formula	symmetry	system	method	result
Al3P2As	Imm2	-	DFT (r2SCAN)	compression modulus 86 GPa
ZrW	Cmmm	same cell size and shape as ZrTa	DFT (PBEsol)	compression modulus 132 GPa
SnGeO4	P21/c	+1% biaxial strain in the (001) plane	DFT (PBE)	mean atomic volume 11 Å3/atom
Mn3NiN	P-4m2	ε_biax = +1.2% in the (001) plane	DFT (PBEsol)	lattice parameter a 3.795 Å; unit-cell edge length c 3.699 Å; density 7.405 g/cm3; average nearest-neighbour interatomic distance 2.015 Å; minimum first-shell distance around Mn 1.849 Å; longest center-to-vertex distance in the Mn coordination polyhedron 1.901 Å
ordered Mg0.5Zn0.5O	P-4m2	+1% equibiaxial strain in (001), other strain components zero	WC	E(ε) − E(0) 1.350 meV per atom; average in-plane normal stress (+ tensile, − compressive) 2.768 GPa
ordered ZrSe0.5Te1.5	Pm	-	r²SCAN+D3(BJ)	mean distance d_avg of the 8 nearest atoms from the Zr site 3.106 Å
TaRuP2	Pmm2	same cell size and shape as TaNbP2	DFT (PBEsol)	average nearest-neighbour interatomic distance 2.500 Å; mean distance d_avg of the 6 nearest atoms from the Ru site 2.481 Å
Ti7CoSi8	Pm	-	DFT (PBEsol)	heat of formation -0.7 eV per atom